Simulation summary

Compound, Theory, Remark, d_min(Ir_ads-Ir_surf) [angstrom], Nearest surface Ir distance from adsorbate C [angstrom], Maximum Ir-C bond length within the adsorbate [angstrom], Maximum C–C bond distance in the adsorbate [angstrom], d_Ir–H of the adsorbed species [angstrom], d_C–H of the adsorbed species [angstrom]
Ir(100) with adsorbed Ir(C2H4)2, rev-vdW-DF2, a bond is so stretched that an adsorbate may be little more than its pieces, 2.58, 2.12, 2.17, 1.50, 1.97, 1.16